Computed values

crystal & symmetry & case & theory & remark & total net spin on gallium atoms [electrons] & total net spin on oxygen atoms [electrons] & total net spin on strontium atoms [electrons] \\
\hline
β-gallium sesquioxide & C2/m & Sr$_\text{Ga}$, S = 1/2 center of charge 0 and roughly C1 symmetry, on the Ga site coordinated by 6 O at 2.00 Å on average & r2SCAN on HSE06 geometries & a lower, rearranged state exists & -0.02 & 1.01 & 0.01 \\